## Ti<sub>2</sub>Fe<sub>2</sub>Co<sub>5</sub>Al<sub>5</sub> (R-3m, no. 166)
DFT (r2SCAN) results
mass per unit volume: 6.47 g/cm3
formation energy ΔE<sub>cp</sub> relative to the most competing phases: 26 meV per atom
atomization energy per atom: 4.78 eV/atom
electronic density of states at the Fermi level N(E<sub>F</sub>): 0.14 per eV per atom

## Cs<sub>3</sub>MnO<sub>2</sub>(SeO<sub>3</sub>) (P-1, no. 2)
PBE+U results
calculated VBM–CBM gap: 1.61 eV

## YCoC<sub>2</sub>H (Amm2, no. 38)
DFT (r2SCAN) results
highest magnetic moment on any atom: 0.55 μ_B
magnetization: 0.00 T
Fermi-level spin polarization magnitude: 0.0 %
lowest energy among non-FM spin configurations, referenced to FM: -23 meV per magnetic atom

## CeAcSc<sub>2</sub>O<sub>6</sub> (Pmc2<sub>1</sub>, no. 26)
r2SCAN+U results
remark: the magnetic order is undecided
net magnetic moment μ: 0.10 μB/atom

## GdScSb (P4/nmm, no. 129), element: H
DFT (r2SCAN) results
average binding energy E<sub>b</sub> of the hydrogen filling the structure: 0.84 eV

## ScMg3Cu4 (Im-3m)
DFT (r2SCAN) results
net magnetic moment μ: 0.00 μB/atom

## Ba2BiScO6 (Fm-3m)
r2SCANh results
calculated smallest direct gap: 3.42 eV
mass per unit volume: 7.11 g/cm3
formation energy ΔE<sub>cp</sub> relative to the most competing phases: -103 meV per atom

## Cs<sub>2</sub>MnCl<sub>6</sub> (Fm-3m, no. 225), double counting: following, kelvin: 600
PBEsol+DMFT at 600 K, paramagnetic results
DMFT band gap in the paramagnetic phase: 1.8 eV
largest PM-state long-lived site magnetic moment along one axis calculated with DMFT: 3.2 μ_B

## Ba<sub>3</sub>BiGaO<sub>3</sub> (P6<sub>3</sub>/m, no. 176)
DFT (r2SCAN) results
net magnetic moment μ: 0.00 μB/atom

## La2IrI2 (P-3m1)
vdW-DF-cx results
V/N: 33.8 Å^3/atom

## MgNbSn (P4/nmm)
DFT (PBE) results
V/N: 21.4 Å^3/atom

## PTeO<sub>4</sub>F (Cc, no. 9)
DFT (r2SCAN) results
high-frequency dielectric constant ε<sub>∞</sub> (r2SCAN): 2.97

## Ti<sub>5</sub>ON<sub>4</sub> (I4/mmm, no. 139)
DFT (PBE) results
V/N: 9.6 Å^3/atom

## Ba3Ti2O7 (Fmm2)
hybrid DFT (HSE06) results
calculated smallest direct gap: 4.03 eV

## Li<sub>2</sub>ZnSi (F-43m, no. 216)
DFT (r2SCAN) results
mass per unit volume: 3.29 g/cm3
formation energy ΔE<sub>cp</sub> relative to the most competing phases: 29 meV per atom
atomization energy per atom: 2.61 eV/atom

## B2Co3Dy (P6/mmm, hexagonal)
DFT (PBE) results
mass per unit volume: 9.20 g/cm3
formation energy ΔE<sub>cp</sub> relative to the most competing phases: -18 meV per atom
electronic density of states at the Fermi level N(E<sub>F</sub>): 0.52 per eV per atom